DFT results

Calculations on Fd-3m Si_(1−x)N_x with x = 1.56% (7.7×10²⁰ substitutional N atoms per cm³) (periodic array of neutral dopants, at the undoped r2SCAN lattice, site symmetry 3m, no spin-orbit coupling) with LAK on r²SCAN geometries (remark: not checked against measurements; another form is close in energy, and other methods may prefer it; other states lie between the host-like edges) yield a theoretical Eg between filled and empty bands (doped supercell, sampled k-points) of 0.646 eV.